Simulation summary

| Crystal | Space group | Method | Remark | Result | experiment |
|---|---|---|---|---|---|
| W₂HfSi₆ | C2/m, #12 | PET-OMat-S (machine-learned potential) | - | polycrystalline shear modulus in the Voigt-Reuss-Hill approximation 127.7 GPa; E_VRH 307.4 GPa; Poisson's ratio (Voigt–Reuss–Hill average) 0.204; v_L (polycrystal) 6.148 km/s; v_t (polycrystal) 3.750 km/s; elastic-constant Debye temperature T_D 505.4 K | - |
| ordered Mg₀.₂Zn₀.₈O | R3̄m, #166 | rigid-ion Morse (force field) | - | polycrystalline shear modulus in the Voigt-Reuss-Hill approximation 110.9 GPa; E_VRH 277.6 GPa; second-order elastic constant C11 338.3 GPa; second-order elastic constant C12 113.3 GPa; second-order elastic constant C13 106.1 GPa; second-order elastic constant C33 345.6 GPa | - |
| ordered Cd₀.₅Hg₀.₅Se | P4̄m2, #115 | MACE-MPA-0 (machine-learned potential) | - | polycrystalline shear modulus in the Voigt-Reuss-Hill approximation 12.86 GPa; E_VRH 34.73 GPa; total-energy difference E − E_P3m1 1.36 meV atom⁻¹; Poisson's ratio (Voigt–Reuss–Hill average) 0.351; v_L (polycrystal) 2.963 km/s; v_t (polycrystal) 1.421 km/s | - |
| ordered Cd₀.₅Hg₀.₅Se₀.₅Te₀.₅ | P3m1, #156 | PET-OMat-S (machine-learned potential) | - | polycrystalline shear modulus in the Voigt-Reuss-Hill approximation 13.86 GPa; E_VRH 36.97 GPa; second-order elastic constant C11 57.21 GPa; second-order elastic constant C12 30.90 GPa; second-order elastic constant C13 23.41 GPa; second-order elastic constant C33 63.55 GPa | - |
| arsenic selenide | C2/m, #12 | MACE-MPA-0+D3(BJ) (machine-learned potential) | - | polycrystalline shear modulus in the Voigt-Reuss-Hill approximation 14.70 GPa; E_VRH 36.25 GPa; Poisson's ratio (Voigt–Reuss–Hill average) 0.233 | As2Se3 (amorphous): shear modulus = 7 GPa (solid-like (unrelaxed) modulus of the glass); As2Se3 (amorphous, glass): Young's modulus = 18.3 GPa, Poisson's ratio = 0.288 |
| AuCu3-type In₃Y | - | DFT-PBEsol | - | polycrystalline shear modulus in the Voigt-Reuss-Hill approximation 31.14 GPa; E_VRH 80.44 GPa; second-order elastic constant C11 102.7 GPa; second-order elastic constant C12 45.08 GPa; second-order elastic constant C44 32.81 GPa; Poisson's ratio (Voigt–Reuss–Hill average) 0.291 | - |
| ruthenium(III) oxide | R3̄c, #167 | PET-OMat-S (machine-learned potential) | - | polycrystalline shear modulus in the Voigt-Reuss-Hill approximation 54.23 GPa; E_VRH 150.3 GPa; second-order elastic constant C11 276.4 GPa; second-order elastic constant C12 220.8 GPa; second-order elastic constant C13 193.7 GPa; second-order elastic constant C33 227.6 GPa | - |
| Cd2Zn2S3Se | P3m1 | SevenNet-l3i5 (machine-learned potential) | - | polycrystalline shear modulus in the Voigt-Reuss-Hill approximation 17.26 GPa; E_VRH 46.96 GPa; second-order elastic constant C11 75.54 GPa; second-order elastic constant C12 44.79 GPa; second-order elastic constant C13 39.95 GPa; second-order elastic constant C33 107.9 GPa | - |
| rock-salt strontium telluride | Fm3̄m, #225 | DFT-PBEsol | - | polycrystalline shear modulus in the Voigt-Reuss-Hill approximation 21.94 GPa; E_VRH 54.66 GPa; second-order elastic constant C11 86.64 GPa; second-order elastic constant C12 10.43 GPa; second-order elastic constant C44 14.90 GPa | - |
| Pb₃C₂Ge | I4̄m2, #119 | PET-MAD-S 1.6 (machine-learned potential) | - | polycrystalline shear modulus in the Voigt-Reuss-Hill approximation 28.08 GPa; E_VRH 73.28 GPa; second-order elastic constant C11 100.8 GPa; second-order elastic constant C12 38.51 GPa; second-order elastic constant C13 49.12 GPa; second-order elastic constant C33 87.99 GPa | - |
| AgLiCl₂ | R3̄m, #166 | PET-MAD-S 1.6 (machine-learned potential) | - | polycrystalline shear modulus in the Voigt-Reuss-Hill approximation 14.42 GPa; E_VRH 38.53 GPa; second-order elastic constant C11 54.85 GPa; second-order elastic constant C12 26.30 GPa; second-order elastic constant C13 31.79 GPa; second-order elastic constant C33 66.16 GPa | - |
| YCd4AsO4 | P4/mmm | DFT-r2SCAN | - | polycrystalline shear modulus in the Voigt-Reuss-Hill approximation 38.30 GPa; E_VRH 101.4 GPa; second-order elastic constant C11 162.6 GPa; second-order elastic constant C12 93.34 GPa; second-order elastic constant C13 54.39 GPa | - |
| GeSSe | C2, #5 | PET-OMAD-S (machine-learned potential) | - | polycrystalline shear modulus in the Voigt-Reuss-Hill approximation 31.31 GPa; E_VRH 78.02 GPa; Poisson's ratio (Voigt–Reuss–Hill average) 0.246; v_L (polycrystal) 4.304 km/s; v_t (polycrystal) 2.498 km/s; elastic-constant Debye temperature T_D 302.7 K | - |
| ordered Ta₀.₅Nb₀.₅VN₂ | Pm, #6 | PET-OMat-S (machine-learned potential) | - | polycrystalline shear modulus in the Voigt-Reuss-Hill approximation 225.8 GPa; E_VRH 551.6 GPa | - |
| ordered InSb₀.₅P₀.₅ | P4̄m2, #115 | revPBE | doubtful | polycrystalline shear modulus in the Voigt-Reuss-Hill approximation 20.53 GPa; E_VRH 53.02 GPa; second-order elastic constant C11 68.84 GPa; second-order elastic constant C12 26.58 GPa; second-order elastic constant C13 31.39 GPa; second-order elastic constant C33 64.33 GPa | - |
| K2PdF4 | I4/mmm | MACE-MPA-0 (machine-learned potential) | - | polycrystalline shear modulus in the Voigt-Reuss-Hill approximation 15.54 GPa; E_VRH 41.27 GPa; second-order elastic constant C11 69.78 GPa; second-order elastic constant C12 22.61 GPa; second-order elastic constant C13 26.37 GPa; second-order elastic constant C33 70.02 GPa | - |